At the DFT-LDA level, substitutional C on the N site in B1 YN (1 in every 16 substituted) (remark: doubtful: the moment doesn't fit the electron count, so bands are partly filled on this k-mesh) shows a net spin magnetic moment per cell of 0.772 μ_B and a max. atomic spin moment m_s of 0.159 μ_B. At the PET-MAD-S 1.6 (machine-learned potential) level, a (001)-oriented surface of MgS2 (space group Pa-3) (6.1 Å slab) shows a surface energy σ of 0.42 J/m^2. According to DFT-LDA, Co5Pt4Mn (space group P4/m) has a computed energy gap of 0.00 eV. According to DFT (PBEsol), the (101) surface of HgGa2Po4 (space group I-42m) (16.5 Å film) has a surface energy σ of 0.35 J/m^2. According to PET-OMAD-S (machine-learned potential), ZnNaRbS2 (space group C2/c) has a V/N of 25.0 Å^3/atom. According to r2SCAN meta-GGA, a (110)-oriented surface of ZnRuZr2 (space group P4/mmm) (9.2 Å slab) has an electronic density of states near the Fermi level (within about 0.2 eV) of 0.576 states/eV per atom. At the r2SCAN meta-GGA level, a (11-20)-oriented surface of SnAlBaH (space group P3m1) (6.9 Å slab) shows an electron affinity χ of 3.73 eV. According to PBEsol+DMFT, Fe substituting for Si (6-fold site) in Pt2Si3 (space group P63/mmc) (16.7% Fe) has a largest paramagnetic-state d-shell local moment at long times of 2.501 μ_B and a largest instantaneous d-shell moment m_inst of 2.725 μ_B. At the r2SCAN+SOC level, the (100) surface of BaAg2Al2 (space group P4/nmm) (4.6 Å film) shows a work function of 2.96 eV. According to DFT (PBEsol), a (010)-oriented surface of ZnMg2O3 (space group Cmmm) (12.7 Å slab) has a surface energy σ of 0.89 J/m^2. At the AM05 level, Hg substituting for Au in Hf4Pt3Au (space group Pm) (1 in 4) shows an electronic density of states near the Fermi level (within about 0.4 eV) of 0.657 states/eV per atom. At the r2SCAN meta-GGA level, substitutional Mo on the Zr site (16-fold site) in GaCoZr2 (space group P21/m) (1 in every 16 substituted) (remark: doubtful: the average over energy may be far from the value at the Fermi level itself, and can even change the other way) shows an electronic density of states near the Fermi level (within about 0.4 eV) of 0.758 states/eV per atom. At the MACE-MPA-0 (machine-learned potential) level, Ag2In2Se3S (space group Pc) shows a V/N of 28.3 Å^3/atom. According to PBEsol+DMFT, the (001) surface of CrAl8 (space group I4/mmm) (5.9 Å film) has a largest paramagnetic-state d-shell local moment at long times of 4.053 μ_B and a largest instantaneous d-shell moment m_inst of 4.183 μ_B. According to r2SCAN meta-GGA, SrSiV2O8 (space group P-3) has a V/N of 13.3 Å^3/atom. According to HSE06 hybrid DFT, substitutional Ta on the Sc site (next to 6 S) in Sc3GeS2 (space group P-3m1) (Ta doping level: 3.7%) has an electronic density of states near the Fermi level (within about 0.4 eV) of 0.283 states/eV per atom. According to vdW-DF2, neutral interstitial O in Cu3PdLa2As4 (space group P-4m2) (vs. pure elements, 30 atoms/cell) (remark: doubtful: it includes the strain energy of another functional's geometry) has a ΔE_f of -1.95 eV. According to r2SCAN meta-GGA, a (110)-oriented surface of galena (PbS) (space group Fm-3m) (10.4 Å slab) has a computed lowest direct band-gap energy E_dir of 0.276 eV. In experiments on bulk PbS (rocksalt, Fm-3m), the smallest direct gap is 0.41 eV (300 K). According to HSE06+D3(BJ), an isolated sheet of PtHfSe3Te (space group Cm) (2-layer stack) (remark: doubtful) has an ionisation energy of 4.76 eV. At the r2SCAN meta-GGA level, a (100)-oriented surface of SnNiBaGe2 (space group I4mm) (9.1 Å slab) shows a work function of 3.47 eV. At the DFT-LDA level, BiCa (space group P4/mmm) shows a computed energy gap of 0.00 eV. According to DFT-LDA, the neutral Sn vacancy (next to 6 Se) in ordered TiSnS0.5Se3.5 (space group P1) (vs. pure elements, 36 atoms/cell) (remark: doubtful: it includes the strain energy of another functional's geometry) has a ΔE_f of 2.10 eV. According to PET-OMat-S (machine-learned potential), RhAg5Ir8 (space group Amm2) has a shear modulus (VRH average) of 80.45 GPa, a modulus of elasticity (Hill average) of 210.6 GPa, a frequency of the highest optical mode at Γ in the computed cell of 201.8 1/cm, an energy of mixing ΔE_mix (reference states: Ir4Rh3 and Ir4Ag3, both in space group I4/mmm) of 57.98 meV atom⁻¹, a Poisson's ratio from the Hill-averaged bulk and shear moduli of 0.309 and an isotropic aggregate V_P of 4.196 km/s. At the vdW-DF-C09 level, substitutional La on the Ca site in Ir3RuCa2Si4 (space group P-4m2) (1 in every 8 substituted) (remark: doubtful: it includes the strain energy of another functional's geometry) shows a substitution energy E_sub of -0.60 eV. According to DFT-LDA, the (110) surface of V3S4 (space group C2/m) (12.2 Å film) (remark: not the ground state) has an electronic density of states near the Fermi level (within about 0.2 eV) of 0.725 states/eV per atom, a DOS spin polarization near E_F of 9.92 % and a max. atomic spin moment m_s of 1.647 μ_B. According to optPBE-vdW, a (11-20)-oriented surface of SnSi3C (space group R3m) (7.4 Å slab) has a work function of 4.70 eV. According to r2SCAN meta-GGA, ordered SrAu2Ga1.5Al0.5 (space group C222) has an a of 6.293 Å, a b of 6.328 Å and a c of 10.69 Å. According to PET-OMat-S+D3(BJ) (machine-learned potential), substitutional Y on the Sr site in Gd2SrO4 (space group Fd-3m) (1 in every 4 substituted) has a substitution energy E_sub of -0.56 eV. At the DFT (PBEsol) level, ordered Sr0.5Ca0.5PdGa2Si (space group C2) shows a computed energy gap of 0.00 eV. At the DFT (PBEsol) level, a (110)-oriented surface of RuWGe2 (space group Fm-3m) (4.3 Å slab) (remark: doubtful) shows an electronic density of states near the Fermi level (within about 0.2 eV) of 0.597 states/eV per atom. According to DFT (PBEsol), substitutional Mn on the Fe site (site 2 of 4) in Co3Fe5B8 (space group Cm) (1 in every 10 substituted) has an electronic density of states near the Fermi level (within about 0.4 eV) of 0.729 states/eV per atom, a DOS spin polarization near E_F of -53.76 %, a net spin magnetic moment per cell of 11.31 μ_B and a max. atomic spin moment m_s of 1.600 μ_B. At the MACE-MPA-0 (machine-learned potential) level, CrCdTlCl6 (space group P312) shows an E_form of -1.23 eV per atom.